Simulation summary

amorphous phase of SnO$_{2}$, reaction Sn-O + CH3OH → Sn-OCH3 + H-O of one molecule with one Sn-O bond, reacting bond 2.09 Å, picked for a low product, attacked Sn CN(O) = 6, leaving O CN(Sn) = 3, angles to the bond 106°/124°, in the product | r2SCAN+rVV10 (remark: a learned potential made the glass; other bonds change too) | r(Sn_attacked–O_leaving): 3.42 Å | separation between the Sn under attack and the incoming molecule's O: 2.10 Å | d(O_molecule–H_transferred): 3.08 Å | leaving O–transferred H separation: 1.09 Å